Relaxed structures from a DFT study of these cases:
- a Si vacancy with added H near the interface of amorphous SiO2 on amorphous InGaZnO4
- a Si vacancy near the interface of amorphous SiO2 on amorphous InGaZnO4

They can include metastable forms and reference structures, such as a clean host or a free molecule. Learned potentials proposed many of the starting structures, and made any amorphous part.

A periodic cell (Ga20In20O150Si34Zn20), relaxed in r2SCAN:
244
Lattice="11 0 0 0 11 0 0 0 26.3236" pbc="T T T"
O 4.805 10.302 0.018
Si 9.344 10.088 0.093
O 7.652 9.967 0.169
O 6.753 1.894 0.428
O 9.784 0.556 0.453
O 1.575 7.483 0.519
Zn 8.87 2.157 0.64
O 4.673 3.747 0.578
Zn 0.466 5.789 0.605
Ga 6.314 0.154 0.741
O 2.2 2.522 0.741
O 2.165 10.449 0.826
In 5.422 5.797 0.922
O 9.556 6.035 0.986
O 6.647 7.48 1.148
O 10.028 9.032 1.151
In 8.639 7.585 1.884
Ga 0.95 8.713 1.913
Zn 3.018 3.89 2.003
In 1.935 1.014 2.212
O 9.056 3.253 2.209
O 1.079 4.741 2.213
O 6.078 10.765 2.5
O 4.332 5.407 2.687
O 2.76 8.453 2.845
Zn 4.658 9.364 2.751
Ga 10.708 3.619 2.884
O 10.991 7.476 3.087
O 0.764 10.236 3.145
O 6.014 2.835 3.179
O 0.456 2.007 3.311
O 3.545 10.931 3.357
O 3.15 2.539 3.464
Zn 7.876 2.5 3.502
O 8.178 8.54 3.668
Ga 5.578 4.506 3.802
Zn 3.696 6.986 3.773
O 7.039 5.621 3.934
Zn 0.82 5.911 3.935
Zn 7.444 10.289 3.867
In 5.068 1.2 4.043
O 8.572 0.835 4.24
Ga 2.275 9.839 4.162
O 5.168 8.209 4.318
O 10.39 4.524 4.527
In 10.657 0.621 4.663
In 9.977 8.186 4.78
Zn 6.869 7.398 4.899
O 2.447 6.127 4.952
Ga 2.582 2.204 5.197
O 6.215 10.879 5.301
O 1.752 0.561 5.412
In 8.42 4.923 5.404
O 4.795 4.566 5.468
O 7.311 3.138 5.59
O 2.649 9.014 5.721
O 10.474 9.871 5.778
O 4.273 1.865 5.942
O 8.62 6.948 5.854
Zn 5.098 9.313 6.022
O 0.213 7.019 6.086
O 10.118 1.863 6.322
O 1.897 3.558 6.299
Ga 3.194 4.981 6.308
In 7.937 1.218 6.377
Zn 10.895 3.654 6.361
Ga 1.914 7.525 6.529
Ga 5.666 3.51 6.774
O 6.253 7.958 7.033
O 9.475 4.771 7.31
In 2.024 10.49 7.272
O 3.06 6.401 7.455
Ga 10.002 6.641 7.48
O 6.169 1.83 7.632
O 4.264 10.149 7.59
O 8.114 10.553 7.634
Ga 4.536 0.974 7.71
O 6.631 4.913 7.672
Zn 10.001 9.857 7.666
O 4.04 3.91 7.922
Ga 7.522 8.842 8.034
O 2.762 1.268 8.238
O 1.59 8.62 8.182
O 9.234 8.126 8.294
Zn 10.391 1.664 8.352
Ga 2.42 3.053 8.443
Zn 5.657 6.579 8.383
O 8.53 2.213 8.489
O 0.329 10.991 8.467
Ga 7.978 4.02 8.642
O 0.574 3.261 8.734
O 0.385 6.168 8.73
Ga 6.907 1.402 9.424
In 2.288 6.96 9.404
O 4.355 7.635 9.516
Ga 10.771 4.702 9.612
O 5.064 0.709 9.698
O 6.85 9.048 9.756
In 4.759 9.62 9.756
O 6.681 3.258 9.928
O 8.943 4.981 9.928
Zn 4.887 4.045 9.966
Zn 0.856 9.637 9.958
O 3.128 3.053 10.249
O 6.244 6.054 10.457
O 3.467 5.578 10.609
O 2.805 10.136 10.734
O 10.24 10.315 10.837
O 7.636 0.629 10.959
In 3.072 1.142 10.956
O 1.328 8.009 11.062
Ga 7.911 5.884 11.233
In 8.321 9.549 11.159
O 0.521 4.986 11.273
Ga 4.756 6.757 11.323
O 9.685 2.529 11.382
Zn 2.334 4.286 11.514
O 8.85 7.393 11.744
Ga 10.483 0.904 11.778
O 1.194 1.611 11.921
In 7.668 2.638 11.872
O 4.711 8.584 12.005
O 5.601 2.719 12.235
In 0.113 6.901 12.349
Zn 10.518 3.837 12.544
O 7.651 4.676 12.61
In 2.586 8.953 12.663
O 3.567 1.273 13.052
O 4.595 5.841 13.118
O 9.793 0.027 13.345
O 7.4 9.287 13.258
Si 5.073 1.771 13.447
O 2.468 4.214 13.427
O 2.185 6.913 13.361
Ga 5.558 9.509 13.398
O 5.907 0.343 13.483
O 10.324 5.453 13.601
O 10.446 8.451 13.617
O 1.338 10.282 13.697
Zn 8.527 7.804 13.82
Si 3.109 5.668 13.882
Zn 7.847 0.176 13.997
In 1.823 2.088 13.957
O 8.16 2.094 14.024
In 6.087 4.458 14.009
O 10.79 2.669 14.089
Si 10.809 9.943 14.081
O 4.056 9.276 14.474
O 5.212 2.709 14.73
Si 9.413 2.604 14.952
Si 9.731 5.518 15.135
O 8.736 6.731 15.275
O 9.002 4.084 15.441
O 3.331 5.656 15.478
O 6.023 6.921 15.552
O 10.374 10.108 15.653
O 6.16 5.512 15.762
O 2.106 2.13 15.936
Si 4.013 9.765 16.049
O 0.037 5.568 16.104
O 9.698 1.623 16.212
O 5.379 10.627 16.192
O 7.883 10.838 16.34
O 2.709 10.623 16.408
Si 9.502 0.07 16.606
O 6.529 7.503 16.79
Si 3.555 5.125 16.993
Si 2.432 1.088 17.089
O 4.402 3.771 17.068
O 4.101 8.557 17.094
Si 6.502 0.221 17.176
O 6.288 1.81 17.346
O 2.079 4.901 17.645
Si 0.555 5.455 17.605
Si 5.178 7.547 17.759
Si 4.946 2.544 17.927
O 4.376 6.173 17.925
O 3.757 1.444 17.976
O 1.211 0.983 18.146
O 9.875 10.79 18.14
O 0.549 6.951 18.251
O 10.577 4.511 18.499
O 6.489 10.556 18.65
Si 10.893 0.715 19.017
O 5.81 8.091 19.163
O 10.039 2.053 19.327
O 5.356 3.056 19.415
O 2.6 8.061 19.558
Si 1.151 7.339 19.682
Si 10.335 3.566 19.78
Si 5.891 9.595 19.806
O 4.352 9.923 20.215
O 3.132 3.978 20.441
O 0.296 10.995 20.393
O 0.174 8.366 20.465
O 1.347 6.001 20.558
O 0.661 3.487 20.693
Si 4.715 3.827 20.666
O 9.126 4.121 20.732
O 5.279 5.34 20.84
Si 3.347 8.8 20.795
Si 1.783 4.551 21.09
O 6.719 9.755 21.18
Si 0.627 9.697 21.281
O 2.205 9.566 21.648
O 4.102 7.659 21.682
O 4.987 3.001 22.029
Si 5.042 6.394 22.043
Si 8.843 3.952 22.314
O 6.516 6.926 22.398
O 7.563 3.011 22.564
O 1.936 4.704 22.687
O 10.853 9.801 22.677
Si 6.768 10.335 22.718
O 6.089 0.802 22.83
O 8.933 8.015 22.852
Si 6.125 2.399 22.998
O 10.182 3.407 23.034
O 8.352 10.58 23.016
O 8.556 5.388 23.081
Si 7.869 6.874 23.236
O 4.386 5.573 23.308
Si 9.46 9.47 23.379
O 6.128 9.329 23.788
Si 2.938 5.069 23.885
O 5.784 2.83 24.529
Si 10.602 3.429 24.604
O 2.377 6.364 24.701
O 0.777 2.348 24.841
O 2.998 3.717 24.796
O 7.582 6.935 24.841
O 9.721 9.467 24.966
O 3.033 0.938 25.134
O 2.855 9.096 25.08
O 10.937 4.924 25.189
Si 2.288 2.384 25.445
O 9.171 3.158 25.36
In 8.726 5.262 25.623
In 6.19 8.467 25.625
Si 2.77 7.58 25.702
Si 3.194 10.486 25.896
Si 5.97 3.198 26.094
O 4.324 7.275 26.174
O 6.893 4.548 26.287

A periodic cell (Ga20In20O150Si34Zn20), relaxed in r2SCAN:
244
Lattice="11 0 0 0 11 0 0 0 26.3236" pbc="T T T"
O 4.759 10.305 0.033
Si 9.297 10.075 0.107
O 7.605 9.963 0.168
O 9.738 0.548 0.44
O 6.719 1.898 0.408
O 1.538 7.486 0.512
Zn 8.838 2.155 0.638
O 4.632 3.744 0.558
Zn 0.437 5.79 0.601
Ga 6.28 0.163 0.73
O 2.16 2.516 0.723
O 2.114 10.446 0.807
In 5.389 5.793 0.912
O 9.527 6.033 0.987
O 6.613 7.476 1.159
O 9.983 9.029 1.169
In 8.608 7.571 1.908
Ga 0.93 8.71 1.916
Zn 3.002 3.882 1.986
In 1.922 1.01 2.201
O 9.043 3.255 2.198
O 1.074 4.744 2.196
O 6.081 10.775 2.49
O 4.321 5.402 2.68
Zn 4.658 9.36 2.726
O 2.739 8.448 2.832
Ga 10.7 3.62 2.863
O 10.98 7.467 3.086
O 0.756 10.233 3.139
O 6.02 2.852 3.161
O 0.44 2.006 3.288
O 3.544 10.922 3.313
O 3.147 2.527 3.434
Zn 7.879 2.501 3.511
O 8.182 8.545 3.689
Ga 5.581 4.519 3.793
Zn 3.692 6.988 3.76
O 7.044 5.639 3.923
Zn 0.834 5.91 3.931
Zn 7.435 10.291 3.87
In 5.064 1.203 3.998
Ga 2.279 9.842 4.149
O 8.586 0.826 4.24
O 5.166 8.208 4.277
O 10.39 4.534 4.499
In 10.675 0.612 4.654
In 9.997 8.191 4.789
Zn 6.865 7.404 4.906
O 2.454 6.145 4.959
Ga 2.602 2.215 5.186
O 6.187 10.88 5.274
O 1.788 0.56 5.371
In 8.432 4.942 5.385
O 4.8 4.591 5.46
O 7.338 3.143 5.559
O 2.682 9.017 5.709
O 10.589 9.853 5.781
O 4.316 1.908 5.898
O 8.645 6.958 5.862
Zn 5.071 9.314 5.98
O 0.244 7.027 6.102
O 1.899 3.581 6.236
O 10.165 1.855 6.313
Zn 10.919 3.649 6.314
Ga 3.192 4.978 6.312
In 7.976 1.23 6.362
Ga 1.952 7.529 6.533
Ga 5.668 3.499 6.732
O 6.255 7.935 6.958
In 2.021 10.491 7.244
O 9.511 4.766 7.274
O 3.102 6.405 7.463
Ga 10.04 6.63 7.486
O 8.183 10.496 7.498
O 6.185 1.82 7.591
O 6.647 4.906 7.625
O 4.289 10.138 7.577
Ga 4.549 0.962 7.652
Zn 10.057 9.827 7.661
O 4.041 3.902 7.928
Ga 7.544 8.82 7.933
O 2.778 1.275 8.106
O 1.642 8.629 8.198
Zn 5.661 6.594 8.337
O 9.251 8.109 8.3
Zn 10.421 1.661 8.357
O 8.548 2.207 8.43
Ga 2.466 3.003 8.523
O 0.352 10.982 8.484
Ga 8.015 4.012 8.567
O 0.43 6.162 8.74
O 0.628 3.241 8.764
Ga 6.884 1.438 9.379
In 2.324 6.971 9.422
O 4.383 7.658 9.519
Ga 10.841 4.688 9.619
O 6.875 9.06 9.646
O 5.072 0.729 9.656
In 4.79 9.644 9.751
O 6.703 3.288 9.883
Zn 4.916 4.097 9.903
O 9.009 4.91 9.872
Zn 0.987 9.703 10.005
O 3.195 3.022 10.297
O 6.304 6.088 10.389
O 3.548 5.59 10.642
O 7.71 0.633 10.817
O 2.918 10.221 10.844
O 10.365 10.299 10.922
In 8.403 9.577 10.973
Ga 7.98 5.854 11.118
O 1.382 8.017 11.093
In 3.428 1.202 11.241
O 0.562 4.986 11.303
Ga 4.849 6.81 11.302
O 9.806 2.432 11.415
Zn 2.384 4.296 11.515
O 8.937 7.319 11.674
In 7.726 2.585 11.793
Ga 10.678 0.856 11.903
O 1.394 1.543 12.077
O 5.636 2.304 12.073
O 4.795 8.576 12.056
In 0.127 6.909 12.376
Zn 10.552 3.801 12.534
O 7.708 4.601 12.455
In 2.683 8.93 12.691
O 7.505 9.445 12.895
O 4.782 5.853 13.152
O 2.301 6.865 13.343
O 3.716 1.371 13.398
O 2.606 4.218 13.429
Ga 5.661 9.451 13.546
O 9.939 10.98 13.455
Si 5.287 1.83 13.579
O 10.395 5.39 13.666
Zn 8.342 7.774 13.673
Zn 7.96 0.15 13.765
O 10.266 8.274 13.77
O 1.302 9.962 13.826
O 6 0.351 13.852
O 8.287 2.046 13.914
Si 3.267 5.661 13.86
In 1.928 2.204 14.068
O 10.882 2.66 14.107
In 6.478 4.862 14.124
Si 10.767 9.759 14.2
O 3.975 9.426 14.457
O 5.602 3.058 14.592
O 6.521 8.137 14.658
O 8.133 6.118 14.778
Si 9.499 2.453 14.92
Si 9.552 5.368 15.054
O 5.797 7.18 15.405
O 9.068 3.893 15.523
O 3.512 5.658 15.46
O 10.25 9.9 15.755
Si 3.889 9.819 16.038
O 2.095 2.257 16.063
O 9.755 1.454 16.157
O 10.524 5.93 16.217
O 5.269 10.584 16.378
O 2.622 10.716 16.448
O 7.82 10.81 16.493
Si 9.441 10.954 16.666
O 6.263 7.309 16.786
Si 3.392 5.133 16.984
O 3.88 8.523 17.003
O 4.319 3.821 17.102
Si 2.376 1.159 17.174
Si 6.435 0.232 17.255
O 6.195 1.836 17.338
O 1.82 4.969 17.358
Si 0.329 5.597 17.57
Si 4.92 7.563 17.763
Si 4.888 2.586 17.966
O 4.107 6.191 17.999
O 3.695 1.503 18.079
O 1.159 1.04 18.225
O 9.859 10.768 18.207
O 0.499 7.04 18.286
O 10.451 4.593 18.497
O 6.435 10.646 18.768
Si 10.829 0.751 19.063
O 5.632 8.153 19.106
O 9.962 2.098 19.311
O 5.351 3.138 19.419
O 2.554 8.137 19.605
Si 1.113 7.4 19.718
Si 10.254 3.614 19.766
Si 5.803 9.623 19.838
O 4.286 9.987 20.292
O 3.079 3.99 20.4
O 0.225 0.06 20.461
O 1.33 6.039 20.547
O 0.131 8.413 20.51
O 0.599 3.542 20.651
Si 4.663 3.872 20.669
O 9.056 4.154 20.737
O 5.19 5.395 20.849
Si 3.286 8.859 20.864
Si 1.739 4.577 21.069
O 6.65 9.683 21.21
Si 0.564 9.751 21.33
O 4.042 7.704 21.733
O 2.14 9.618 21.71
O 4.933 3.03 22.02
Si 4.98 6.429 22.074
Si 8.786 3.953 22.319
O 6.463 6.936 22.418
O 7.51 3.002 22.552
O 1.903 4.711 22.665
O 10.784 9.832 22.718
Si 6.693 10.32 22.728
O 6.023 0.8 22.782
O 8.884 8.01 22.852
Si 6.068 2.395 22.979
O 10.133 3.409 23.022
O 8.274 10.567 23.04
O 8.496 5.384 23.094
Si 7.821 6.874 23.25
O 4.338 5.585 23.325
Si 9.391 9.465 23.402
O 6.039 9.344 23.814
Si 2.887 5.069 23.884
O 5.732 2.813 24.512
Si 10.557 3.423 24.595
O 2.323 6.362 24.699
O 0.733 2.34 24.821
O 2.947 3.71 24.778
O 7.543 6.942 24.853
O 9.658 9.434 24.984
O 2.993 0.931 25.117
O 2.825 9.091 25.07
O 10.898 4.917 25.181
Si 2.243 2.373 25.431
O 9.128 3.154 25.351
In 8.692 5.26 25.63
In 6.15 8.467 25.643
Si 2.732 7.578 25.697
Si 3.153 10.482 25.889
Si 5.928 3.195 26.075
O 4.285 7.267 26.167
O 6.847 4.548 26.257

A periodic cell (Ga20In20O150Si34Zn20), relaxed in r2SCAN:
244
Lattice="11 0 0 0 11 0 0 0 26.3236" pbc="T T T"
O 4.795 10.291 0.046
Si 9.344 10.082 0.086
O 7.65 9.959 0.168
O 6.755 1.888 0.445
O 9.78 0.549 0.457
O 1.578 7.476 0.527
O 4.67 3.732 0.587
Zn 0.465 5.788 0.613
Ga 6.317 0.146 0.748
Zn 8.87 2.149 0.663
O 2.194 2.511 0.754
O 2.146 10.433 0.833
In 5.425 5.786 0.922
O 9.555 6.032 1
O 10.034 9.024 1.137
O 6.647 7.472 1.161
In 8.643 7.589 1.894
Ga 0.956 8.724 1.91
Zn 3.023 3.887 2.006
In 1.93 1.009 2.223
O 9.065 3.26 2.22
O 1.088 4.745 2.219
O 6.086 10.774 2.509
O 4.338 5.41 2.688
Zn 4.662 9.373 2.748
O 2.757 8.46 2.85
Ga 10.717 3.627 2.894
O 10.993 7.487 3.089
O 6.025 2.85 3.189
O 0.766 10.244 3.154
O 0.461 2.015 3.322
O 3.546 10.936 3.355
O 3.161 2.544 3.468
Zn 7.883 2.506 3.51
O 8.19 8.561 3.673
Ga 5.59 4.524 3.806
Zn 3.705 6.994 3.769
O 7.052 5.64 3.929
Zn 0.832 5.927 3.933
Zn 7.444 10.304 3.887
In 5.067 1.213 4.039
Ga 2.279 9.843 4.169
O 8.579 0.847 4.258
O 5.172 8.221 4.309
O 10.405 4.541 4.533
In 10.668 0.635 4.684
In 9.99 8.203 4.787
Zn 6.875 7.418 4.9
O 2.454 6.15 4.957
Ga 2.596 2.224 5.204
O 6.204 10.898 5.306
O 1.772 0.58 5.417
In 8.44 4.949 5.394
O 4.805 4.599 5.469
O 7.318 3.171 5.602
O 2.677 9.029 5.732
O 10.535 9.873 5.784
O 4.293 1.897 5.945
O 8.629 6.971 5.855
Zn 5.081 9.33 6.016
O 0.223 7.033 6.103
O 10.124 1.895 6.324
O 1.91 3.579 6.301
Ga 3.2 5.007 6.309
In 7.947 1.255 6.388
Zn 10.908 3.683 6.38
Ga 1.921 7.548 6.545
Ga 5.677 3.537 6.768
O 6.262 7.978 7
O 9.47 4.798 7.315
In 2.051 10.514 7.277
O 3.054 6.415 7.47
Ga 10.017 6.659 7.501
O 4.284 10.174 7.606
O 8.169 10.562 7.575
Ga 4.558 0.995 7.707
O 6.181 1.862 7.651
O 6.621 4.943 7.693
Zn 10.047 9.866 7.675
O 4.046 3.937 7.916
Ga 7.537 8.875 7.98
O 2.791 1.294 8.246
O 1.603 8.644 8.197
Zn 10.395 1.686 8.347
O 9.239 8.149 8.296
Ga 2.425 3.074 8.446
Zn 5.677 6.634 8.383
O 0.362 0.031 8.451
O 8.535 2.249 8.501
Ga 7.992 4.06 8.638
O 0.581 3.289 8.723
O 0.385 6.187 8.759
In 2.296 6.978 9.427
Ga 6.904 1.459 9.459
O 4.367 7.672 9.507
O 5.088 0.739 9.723
Ga 10.789 4.709 9.653
O 6.868 9.102 9.697
In 4.784 9.648 9.795
O 6.674 3.317 9.946
Zn 4.886 4.131 9.871
O 8.955 4.983 9.951
Zn 0.926 9.666 9.967
O 3.156 3.091 10.241
O 6.283 6.132 10.465
O 3.524 5.606 10.618
O 2.839 10.17 10.758
O 10.275 10.34 10.763
In 3.14 1.18 10.948
O 7.712 0.706 10.961
O 1.384 8.042 11.1
In 8.378 9.54 11.068
Ga 7.947 5.946 11.236
O 0.597 5.023 11.273
Ga 4.785 6.819 11.32
O 9.785 2.617 11.357
Zn 2.41 4.302 11.548
Ga 10.504 0.94 11.676
O 8.949 7.401 11.707
In 7.768 2.736 11.828
O 1.226 1.603 11.881
O 4.73 8.582 12.048
O 5.702 2.656 12.313
In 0.117 6.935 12.351
Zn 10.735 3.821 12.594
O 7.618 4.753 12.628
In 2.624 8.997 12.718
O 3.607 1.288 13.044
O 7.535 9.419 13.015
O 4.573 5.812 13.156
O 9.87 0.119 13.275
O 2.433 4.222 13.448
O 2.192 6.941 13.42
Si 5.116 1.698 13.511
O 5.884 0.258 13.63
O 10.352 5.452 13.585
O 10.492 8.519 13.593
Ga 5.65 9.325 13.562
Zn 7.872 0.241 13.675
In 5.97 4.381 13.812
O 1.354 10.405 13.756
O 8.174 2.127 13.947
Si 3.066 5.656 13.918
Zn 8.501 7.883 13.863
In 1.761 1.784 13.964
O 10.819 2.655 14.142
Si 10.804 10.015 14.061
O 6.45 7.828 14.465
O 3.946 9.366 14.482
O 5.23 2.721 14.764
Si 9.395 2.611 14.931
Si 9.759 5.511 15.115
O 8.824 6.756 15.299
O 8.963 4.099 15.39
O 5.865 6.94 15.382
O 3.368 5.614 15.512
O 10.312 10.161 15.61
O 2.171 2.097 15.898
O 0.06 5.465 16.096
Si 3.931 9.765 16.07
O 9.594 1.64 16.212
O 5.298 10.603 16.288
O 7.837 10.782 16.422
O 2.644 10.604 16.535
Si 9.434 0.079 16.601
O 6.401 7.286 16.711
Si 3.505 5.07 17.031
O 4.029 8.486 17.035
Si 2.414 1.115 17.124
O 4.495 3.808 17.067
Si 6.467 0.194 17.215
O 6.276 1.792 17.363
Si 0.533 5.368 17.609
O 2.045 4.766 17.66
Si 5.094 7.501 17.729
Si 4.958 2.549 17.946
O 3.728 1.503 18.01
O 4.275 6.145 17.975
O 9.895 10.791 18.113
O 1.17 1.112 18.156
O 0.563 6.872 18.234
O 10.534 4.46 18.513
O 6.457 10.571 18.709
Si 10.873 0.723 19.013
O 5.791 8.071 19.089
O 9.978 2.018 19.388
O 5.361 3.059 19.435
O 2.582 8.005 19.56
Si 1.129 7.291 19.672
Si 10.303 3.534 19.811
Si 5.859 9.552 19.802
O 4.318 9.868 20.207
O 0.147 8.335 20.426
O 0.321 10.963 20.355
O 3.121 3.968 20.454
O 1.309 5.968 20.574
O 0.645 3.455 20.704
Si 4.704 3.813 20.686
O 9.107 4.115 20.763
Si 3.319 8.75 20.799
O 5.277 5.321 20.861
Si 1.763 4.522 21.104
O 6.671 9.673 21.192
Si 0.604 9.662 21.251
O 2.173 9.507 21.649
O 4.087 7.624 21.692
O 4.967 2.982 22.046
Si 5.032 6.368 22.066
Si 8.823 3.928 22.343
O 6.502 6.904 22.43
O 7.545 2.983 22.586
O 10.817 9.785 22.636
O 1.921 4.679 22.701
Si 6.733 10.296 22.713
O 6.063 0.771 22.803
O 8.923 7.986 22.861
Si 6.105 2.364 23.005
O 8.318 10.547 22.999
O 10.168 3.385 23.053
O 8.536 5.362 23.116
O 4.374 5.546 23.326
Si 7.859 6.853 23.26
Si 9.439 9.454 23.366
O 6.095 9.314 23.806
Si 2.922 5.05 23.898
O 5.765 2.777 24.542
Si 10.595 3.412 24.622
O 2.367 6.352 24.707
O 2.987 3.701 24.812
O 0.769 2.329 24.854
O 7.583 6.93 24.865
O 9.717 9.478 24.95
O 3.027 0.923 25.149
O 2.855 9.084 25.088
O 10.935 4.908 25.202
O 9.166 3.147 25.38
Si 2.279 2.367 25.459
In 8.725 5.25 25.643
In 6.185 8.456 25.641
Si 2.768 7.566 25.707
Si 3.186 10.471 25.911
Si 5.962 3.179 26.098
O 4.322 7.258 26.175
O 6.879 4.536 26.268

A periodic cell (Ga20In20O150Si34Zn20), relaxed in r2SCAN:
244
Lattice="11 0 0 0 11 0 0 0 26.3236" pbc="T T T"
Si 9.328 10.073 0.074
O 7.637 9.964 0.164
O 9.781 0.545 0.396
O 6.755 1.895 0.429
O 1.567 7.497 0.509
Zn 8.867 2.141 0.63
O 4.664 3.737 0.562
Zn 0.466 5.8 0.578
Ga 6.304 0.157 0.727
O 2.184 2.541 0.72
O 2.161 10.468 0.811
In 5.419 5.79 0.891
O 9.557 6.034 0.979
O 6.671 7.451 1.118
O 10.019 9.034 1.143
In 8.647 7.575 1.906
Ga 0.927 8.729 1.908
Zn 3.012 3.904 1.983
In 1.918 1.037 2.192
O 9.042 3.255 2.182
O 1.075 4.767 2.199
O 6.058 10.793 2.486
O 4.317 5.431 2.656
Zn 4.624 9.404 2.721
O 2.71 8.48 2.838
Ga 10.685 3.655 2.855
O 10.955 7.5 3.088
O 0.739 10.27 3.132
O 6.005 2.878 3.161
O 0.445 2.047 3.294
O 3.523 10.955 3.34
O 3.151 2.547 3.43
Zn 7.863 2.537 3.5
Zn 3.682 7.012 3.735
O 8.169 8.573 3.668
Ga 5.571 4.549 3.784
O 7.027 5.676 3.91
Zn 0.814 5.939 3.913
Zn 7.42 10.322 3.856
In 5.038 1.248 4.021
O 8.556 0.863 4.236
Ga 2.251 9.876 4.153
O 5.138 8.25 4.262
O 10.33 4.596 4.47
In 10.644 0.649 4.639
In 9.969 8.214 4.797
Zn 6.843 7.451 4.873
O 2.425 6.207 4.951
Ga 2.551 2.248 5.167
O 6.181 10.926 5.275
O 1.74 0.595 5.401
O 4.777 4.627 5.437
In 8.378 4.979 5.407
O 7.3 3.179 5.569
O 2.659 9.076 5.719
O 10.47 9.909 5.775
O 4.24 1.904 5.931
O 8.61 6.993 5.868
Zn 5.047 9.381 5.965
O 1.805 3.643 6.12
O 0.228 7.075 6.125
O 10.131 1.906 6.288
Zn 10.861 3.707 6.256
Ga 3.139 4.991 6.273
In 7.932 1.264 6.366
Ga 1.949 7.575 6.518
Ga 5.61 3.553 6.765
O 6.195 7.986 6.926
O 9.483 4.807 7.3
In 2.016 10.558 7.272
O 3.169 6.478 7.423
Ga 10.016 6.675 7.502
O 6.147 1.889 7.623
O 6.587 4.951 7.65
O 4.243 10.2 7.578
O 8.066 10.557 7.595
Ga 4.521 1.024 7.715
Zn 9.964 9.915 7.657
O 3.923 3.979 7.795
Ga 7.484 8.814 7.956
Zn 5.333 6.554 8.08
O 1.634 8.668 8.199
O 2.765 1.337 8.297
Zn 10.446 1.751 8.304
O 9.218 8.166 8.281
O 8.553 2.236 8.41
O 0.315 0.031 8.455
Ga 2.496 3.124 8.597
Ga 7.978 4.058 8.599
O 0.644 3.303 8.837
O 0.406 6.2 8.76
Ga 6.936 1.428 9.384
In 2.293 7.029 9.42
O 4.411 7.611 9.507
O 5.09 0.724 9.687
Ga 10.776 4.744 9.653
O 6.832 9.039 9.681
In 4.754 9.629 9.714
O 6.814 3.251 9.93
O 8.939 5.009 9.909
Zn 0.902 9.722 9.972
O 3.271 3.171 10.358
Zn 5.132 3.993 10.578
O 6.127 5.827 10.703
O 3.263 5.805 10.842
O 2.838 10.213 10.756
O 7.663 0.644 10.906
O 10.277 10.353 10.864
In 3.195 1.212 11.041
In 8.334 9.602 10.997
O 1.33 8.092 11.104
Ga 7.894 5.826 11.266
O 9.713 2.536 11.438
O 0.451 5.017 11.364
Ga 4.733 6.806 11.382
Zn 2.284 4.333 11.585
O 8.834 7.401 11.595
Ga 10.549 0.931 11.809
In 7.682 2.607 11.904
O 1.258 1.637 11.976
O 5.556 2.621 12.036
O 4.744 8.663 11.958
In 0.198 6.933 12.404
Zn 10.373 3.926 12.601
O 7.707 4.611 12.664
In 2.637 8.956 12.667
O 7.407 9.454 13.1
O 3.603 1.419 13.165
O 4.653 5.928 13.289
Ga 5.574 9.677 13.316
O 9.892 0.079 13.403
Si 5.124 1.95 13.453
O 2.479 4.254 13.501
O 2.19 6.934 13.461
Zn 8.517 7.897 13.495
O 5.928 0.496 13.564
O 10.155 5.604 13.653
O 10.377 8.445 13.669
O 1.371 10.19 13.741
Zn 7.899 0.185 13.993
O 8.224 2.078 14.023
In 1.825 2.167 14.011
Si 3.151 5.693 13.979
Si 10.836 9.934 14.121
O 10.816 2.85 14.186
In 6.369 4.87 14.401
O 4.124 9.278 14.414
O 5.412 3.014 14.596
O 7.606 6.716 14.636
Si 9.417 2.617 14.982
Si 9.703 5.494 15.2
O 8.893 4.101 15.446
O 3.29 5.639 15.588
O 8.709 6.736 15.636
O 10.417 10.11 15.696
O 2.119 1.749 15.938
Si 4.147 9.562 16.039
O 10.989 5.576 16.136
O 9.724 1.642 16.237
O 5.422 10.547 16.184
O 7.913 10.846 16.304
O 5.958 5.262 16.417
Si 9.521 0.077 16.62
O 2.815 10.264 16.6
O 4.497 8.223 16.834
Si 2.477 0.783 17.141
O 4.175 3.579 17.096
Si 3.465 5.016 17.079
O 6.529 6.433 17.094
Si 6.524 0.173 17.162
O 6.25 1.756 17.327
O 1.951 4.755 17.653
Si 0.493 5.425 17.651
Si 5.256 7.175 17.814
Si 4.882 2.425 17.941
O 3.787 1.231 18.014
O 4.128 6.058 18.142
O 1.252 0.733 18.201
O 0.54 6.935 18.241
O 9.83 10.773 18.162
O 10.45 4.538 18.517
O 6.568 10.465 18.611
Si 10.895 0.64 19.046
O 5.881 7.976 19.102
O 10.113 2.033 19.277
O 5.314 2.984 19.404
O 2.589 8.111 19.473
Si 1.176 7.342 19.653
Si 5.947 9.484 19.743
Si 10.296 3.545 19.779
O 4.411 9.857 20.124
O 3.112 3.901 20.469
O 1.438 6.009 20.511
O 0.195 8.337 20.468
O 0.207 10.964 20.468
O 0.622 3.537 20.685
Si 4.699 3.763 20.664
O 9.059 4.023 20.728
Si 3.365 8.79 20.725
O 5.271 5.275 20.823
Si 1.783 4.552 21.083
O 6.744 9.662 21.137
Si 0.643 9.66 21.303
O 4.095 7.618 21.596
O 2.243 9.575 21.592
O 4.986 2.943 22.024
Si 5.032 6.359 21.999
Si 8.815 3.898 22.321
O 6.505 6.892 22.356
O 7.554 2.948 22.605
O 1.903 4.728 22.68
O 10.909 9.697 22.724
Si 6.8 10.272 22.665
O 6.104 0.734 22.78
O 8.936 7.96 22.824
O 8.39 10.527 22.941
Si 6.112 2.326 22.997
O 10.172 3.385 23.025
O 8.528 5.347 23.054
Si 7.853 6.836 23.206
O 4.365 5.568 23.275
Si 9.471 9.408 23.362
O 6.172 9.281 23.757
Si 2.92 5.079 23.87
O 5.745 2.739 24.527
Si 10.597 3.428 24.594
O 2.376 6.375 24.695
O 0.775 2.349 24.821
O 2.99 3.725 24.774
O 7.568 6.906 24.81
O 9.674 9.414 24.956
O 3.032 0.948 25.118
O 2.848 9.105 25.067
O 10.932 4.928 25.167
Si 2.283 2.392 25.427
O 9.172 3.161 25.359
In 8.717 5.259 25.623
In 6.207 8.456 25.612
Si 2.766 7.592 25.696
Si 3.189 10.496 25.882
Si 5.954 3.177 26.074
O 6.866 4.536 26.222
O 4.321 7.287 26.168
O 4.801 10.305 26.319
